Simulation summary

amorphous HfO2 surface with 6.7 F atoms per nm², reaction HfCl4 → HfCl3* + Cl* at a full inhibitor layer of aniline (bound by aniline → aniline*; 3.3 per nm²), at a gas pressure of 10 Pa, in a 1.19 nm² simulation cell | transition-state theory on rev-vdW-DF2//r²SCAN+rVV10 (remark: not checked against measurements; a surface atom is drawn up, over an unknown barrier; from a constrained structure, not a true saddle; one patch of a glass that a learned potential made; the product can fall back, so it assumes a further step that takes 1 s; the slab has a lower form; the true top may be higher; with estimated vibrations) | log10 of the net rate per site in s⁻¹, ignoring competing reactions (150 °C) -10.0 | log10 of the net rate per site in s⁻¹, ignoring competing reactions (250 °C) -10.8 | log10 of the net rate per site in s⁻¹, ignoring competing reactions (350 °C) -11.2
amorphous SiO2 with 4.1 OH per nm², Mo(CO)6 adsorbed on a full inhibitor layer of octylphosphonic acid (bound by OctPO3H2 + OH* → PC8H18O3* + H2O; 4.1 per nm²), 1.45 nm² cell | transition-state theory on optB88-vdW//r²SCAN+rVV10 (remark: not checked against measurements; one patch of a glass that a learned potential made; the slab has a lower form; with estimated vibrations) | Arrhenius activation energy of molecular desorption (250 °C) 0.58 eV | log10 of the rate constant of molecular desorption in s⁻¹ (150 °C) 9.5 | log10 of the rate constant of molecular desorption in s⁻¹ (250 °C) 10.8 | log10 of the rate constant of molecular desorption in s⁻¹ (350 °C) 11.7
bare Cu(111) slab, reaction [C2F3O2]* + Ru(tmm)(CO)3 → [C2F3O2]Ru(tmm)(CO)2* + CO (Ru(tmm)(CO)3 = tricarbonyl(trimethylenemethane)ruthenium) at a full inhibitor layer of CF3COOH (bound by CF3COOH → C2O2F3* + ½ H2; 6.1 per nm²), at a gas pressure of 10 Pa, in a 1.48 nm² simulation cell | transition-state theory on rev-vdW-DF2//r²SCAN+rVV10 (remark: not checked against measurements; a higher saddle may lie on the way; a spectator ligand has slipped on or left its metal; with estimated vibrations) | log10 of the rate constant of the reaction from the adsorbed state in s⁻¹ (250 °C) -14.2 | log10 of the reaction probability per collision (250 °C) -30.3
bare Ru(0001) slab, bis(ethylcyclopentadienyl)ruthenium adsorbed on a full inhibitor layer of p-toluidine (bound by toluidine → C7H8N* + ½ H2; 1.9 per nm²), less one molecule per cell,, at a gas pressure of 10 Pa, in a 1.57 nm² simulation cell | transition-state theory on rev-vdW-DF2//r²SCAN+rVV10 (remark: not checked against measurements; with estimated vibrations) | log10 of the equilibrium fractional coverage by the intact molecule, ignoring reactions (250 °C) 0.0
bare Mo(110) slab, reaction [C8H17O3P]H* + MoCl5 → [C8H17O3P]MoCl4* + HCl at a full inhibitor layer of octylphosphonic acid (bound by OctPO3H2 → PC8H18O3* + ½ H2; 5.9 per nm²), less one molecule per cell,, at a gas pressure of 10 Pa, in a 1.54 nm² simulation cell | transition-state theory on r²SCAN+rVV10 (remark: not checked against measurements; a higher saddle may lie on the way; each molecule is taken to wait as the bound ion; from a constrained structure, not a true saddle; the reference layer relaxed to a lower form; with estimated vibrations) | log10 of the reaction probability per collision (400 °C) -2.4
clean TiN(100), reaction Ru(tmm)(CO)3 → Ru(tmm)(CO)2* + CO* (Ru(tmm)(CO)3 = tricarbonyl(trimethylenemethane)ruthenium) at a full inhibitor layer of CF3C2H4SH (bound by CF3C2H4SH → C3H4SF3* + ½ H2; 5.6 per nm²), less one molecule per cell,, at a gas pressure of 10 Pa, in a 1.78 nm² simulation cell | transition-state theory on optB88-vdW//r²SCAN+rVV10 (remark: not checked against measurements; a structure isn't fully relaxed; from a constrained structure, not a true saddle; its electronic state is in doubt; the final products' energy is unknown; with estimated vibrations) | log10 of the net rate per site in s⁻¹, ignoring competing reactions (150 °C) -32.1 | log10 of the net rate per site in s⁻¹, ignoring competing reactions (250 °C) -26.4 | log10 of the net rate per site in s⁻¹, ignoring competing reactions (350 °C) -22.6
bare W(110) slab, reaction SiMe2(tBu)(NMe2) → SiMe2(tBu)* + NMe2* (SiMe2(tBu)(NMe2) = (tert-butyl)(dimethylamino)dimethylsilane), 1.13 nm² supercell | rev-vdW-DF2//r²SCAN+rVV10 (remark: r2SCAN+rVV10 missed its lab check on barriers) | activation barrier (from the adsorbed state) 0.83 eV | transition-state energy (relative to the separated reactants) -0.12 eV
NH2/NH3-terminated AlN(0001), with NH2 on 3/4 and NH3 on 1/4 of the topmost Al atoms, reaction N-H* + MoO2Br2 → N-MoO2Br* + HBr, 1.00 nm² supercell | rev-vdW-DF2//r²SCAN+rVV10 (remark: not checked against measurements; the polar slab has an unscreened field) | reaction energy (from the separated reactants to the separated products, with the surface annealed) -0.15 eV
hexagonal La2O3(0001) surface with a hydroxyl density of 10.0 OH/nm², reaction HfCl4 → HfCl3* + Cl* at a full inhibitor layer of aniline (bound by aniline + OH* → C6H6N* + H2O; 3.3 per nm²), less one molecule per cell,, at a gas pressure of 10 Pa, in a 1.20 nm² simulation cell | transition-state theory on optB88-vdW//r²SCAN+rVV10 (remark: not checked against measurements; from a constrained structure, not a true saddle; other bonds change too; the inhibitors move aside, over an unknown barrier; the slab has a lower form; the surface has many forms, and lower ones may exist; with estimated vibrations) | log10 of the net rate per site in s⁻¹, ignoring competing reactions (150 °C) 4.1 | log10 of the net rate per site in s⁻¹, ignoring competing reactions (250 °C) 4.0 | log10 of the net rate per site in s⁻¹, ignoring competing reactions (350 °C) 2.8
a-Al2O3 slab with 7.2 surface OH per nm², reaction O-H* + WOCl4 → O-WOCl3* + HCl at a full inhibitor layer of (dimethylamino)trimethylsilane (bound by SiMe3(NMe2) + H* → SiC3H9* + C2H7N; 2.7 per nm²), 1.11 nm² supercell | HSE06-D3(BJ)//r²SCAN+rVV10 (remark: not checked against measurements; one patch of a glass that a learned potential made; the slab has a lower form) | transition-state energy (relative to the separated reactants) 0.51 eV | activation barrier (from the adsorbed state) 1.40 eV | shift of the transition-state energy by the inhibitor (inhibited less uninhibited surface, each at its best site) 2.01 eV | reaction energy (from the separated reactants to the adsorbed products) 0.22 eV | reaction energy (from the separated reactants to the separated products) 0.15 eV
disordered RuO2 layer on Ru(0001), with 3.8 OH per nm² (a model of ruthenium's native oxide), carrying the product of MoCl5 → MoCl4* + Cl*, reaction MoCl4* + H2 → MoHCl3* + HCl, at a gas pressure of 10 Pa, in a 1.57 nm² simulation cell | transition-state theory on optB88-vdW//r²SCAN+rVV10 (remark: not checked against measurements; a lower path may exist; a structure isn't fully relaxed; its electronic state is in doubt; one patch of a glass that a learned potential made; the precursor's own reaction is doubtful) | log10 of the net rate per site in s⁻¹, ignoring competing reactions (150 °C) -13.1 | log10 of the net rate per site in s⁻¹, ignoring competing reactions (250 °C) -9.5 | log10 of the net rate per site in s⁻¹, ignoring competing reactions (350 °C) -7.1 | log10 of the net rate per site in s⁻¹, ignoring competing reactions (450 °C) -5.4
bare Ru(0001) versus amorphous TiO2 with 4.1 OH per nm², initial uptake of (2,4-dimethylpentadienyl)(ethylcyclopentadienyl)ruthenium with no inhibitor, precursor at 10 Pa | transition-state theory on optB88-vdW//r²SCAN+rVV10 (no better than guessing on published processes) (remark: r2SCAN+rVV10 missed its lab check on sticking probabilities; first steps on ideal surfaces, not a film's selectivity; one patch of a glass that a learned potential made; this approach missed its lab check on selectivity; uptake on Ru(0001) may be too high; uptake on TiO2 is rough) | log10 of the uptake rate on Ru(0001) over that on TiO2 (250 °C) 0.1 | log10 of the uptake rate on Ru(0001) over that on TiO2 (350 °C) 0.3
H/Si0.5Ge0.5(100)-(2×1) (two H per dimer, one on each atom), reaction Si-H* + MoO2Cl2 → Si-Cl* + MoHO2Cl, at a gas pressure of 10 Pa, in a 1.22 nm² simulation cell | transition-state theory on HSE06-D3(BJ)//r²SCAN+rVV10 (remark: r2SCAN+rVV10 missed its lab check on sticking probabilities; one random arrangement of the alloy; with estimated vibrations) | log10 of the net rate per site in s⁻¹, ignoring competing reactions (150 °C) -4.1 | log10 of the net rate per site in s⁻¹, ignoring competing reactions (250 °C) -3.4 | log10 of the net rate per site in s⁻¹, ignoring competing reactions (350 °C) -2.9 | log10 of the net rate per site in s⁻¹, ignoring competing reactions (450 °C) -2.5
amorphous WO3 with 4.1 OH per nm² (a model of tungsten's native oxide), carrying the product of O-H* + Ru(EtCp)(NC4H4) → O-Ru(EtCp)* + pyrrole, reaction Ru(EtCp)* + H2 → RuH* + EtCpH, 1.46 nm² supercell | HSE06-D3(BJ)//r²SCAN+rVV10 (remark: not checked against measurements; a lower path may exist; includes a rearrangement of the surface; one patch of a glass that a learned potential made; the reference surface relaxed to a lower form) | activation barrier (from the adsorbed state) 1.51 eV
amorphous MoO3 with 4.1 OH per nm² (a model of molybdenum's native oxide), reaction O-H* + Hf(NMe2)4 → O-Hf(NMe2)3* + HNMe2 (Hf(NMe2)4 = tetrakis(dimethylamido)hafnium) at a full inhibitor layer of bis(dimethylamino)dimethylsilane (bound by SiMe2(NMe2)2 + H* → SiC4H12N* + C2H7N; 2.0 per nm²), less one molecule per cell,, 1.46 nm² cell | optB88-vdW//r²SCAN+rVV10 (remark: not checked against measurements; from a constrained structure, not a true saddle; its electronic state is in doubt; one patch of a glass that a learned potential made) | transition-state energy (relative to the separated reactants) -1.85 eV | activation barrier (from the adsorbed state) 0.28 eV
bare Ir(111) slab, reaction Hf(NMe2)4 → Hf(NMe2)3* + NMe2* (Hf(NMe2)4 = tetrakis(dimethylamido)hafnium), at a gas pressure of 10 Pa, in a 1.02 nm² simulation cell | transition-state theory on optB88-vdW//r²SCAN+rVV10 (remark: r2SCAN+rVV10 missed its lab check on sticking probabilities; crowded by its periodic images; the product can fall back, so it assumes a further step that takes 1 s; the saddle may be that of another motion; with estimated vibrations) | log10 of the net rate per site in s⁻¹, ignoring competing reactions (150 °C) -4.0 | log10 of the net rate per site in s⁻¹, ignoring competing reactions (250 °C) -3.4 | log10 of the net rate per site in s⁻¹, ignoring competing reactions (350 °C) -2.9 | log10 of the net rate per site in s⁻¹, ignoring competing reactions (450 °C) -2.6
clean NiAl(110), reaction Hf(OtBu)4 → C16H35HfO4* + H* (by C-H scission; Hf(OtBu)4 = tetrakis(tert-butoxo)hafnium), at a gas pressure of 10 Pa, in a 0.92 nm² simulation cell | transition-state theory on optB88-vdW//r²SCAN+rVV10 (remark: r2SCAN+rVV10 missed its lab check on sticking probabilities; crowded by its periodic images) | Arrhenius activation energy of the reaction from the adsorbed state (250 °C) 0.96 eV | log10 of the rate constant of the reaction from the adsorbed state in s⁻¹ (250 °C) 3.5 | log10 of the reverse rate constant in s⁻¹ (250 °C) 10.6 | log10 of the reaction probability per collision (250 °C) -1.6
clean Cu(111) vs. amorphous SiO2 with 4.1 OH/nm², initial uptake of tetraisopropoxohafnium with no inhibitor, precursor pressure of 10 Pa | transition-state theory on rev-vdW-DF2//r²SCAN+rVV10 (no better than guessing on published processes) (remark: this method missed its lab check on sticking probabilities; first steps on ideal surfaces, not a film's selectivity; one patch of a glass that a learned potential made; the limits are for a further step that takes 1 s or no time; the slab has a lower form; this approach missed its lab check on selectivity; uptake on Cu(111) may be too high) | lower limit of log10 of the uptake rate on Cu(111) over that on SiO2 (150 °C) -1.2 | lower limit of log10 of the uptake rate on Cu(111) over that on SiO2 (250 °C) -2.4 | lower limit of log10 of the uptake rate on Cu(111) over that on SiO2 (350 °C) -3.0
(NH2 + H)/Si(100)-(2×1) (1 NH2 and 1 H per dimer, all NH2 on the same side of the row), reaction Si-H* + MoCl5 → Si-Cl* + MoHCl4 at a full inhibitor layer of butanethiol (bound by BuSH + NH2* → C4H9S* + NH3; 3.4 per nm²), at a gas pressure of 10 Pa, in a 1.18 nm² simulation cell | transition-state theory on r²SCAN+rVV10 (remark: not checked against measurements; from a constrained structure, not a true saddle; the true top may be higher; with estimated vibrations) | log10 of the net rate per site in s⁻¹, ignoring competing reactions (250 °C) -2.5 | log10 of the net rate per site in s⁻¹, ignoring competing reactions (400 °C) -2.4 | log10 of the net rate per site in s⁻¹, ignoring competing reactions (550 °C) -2.3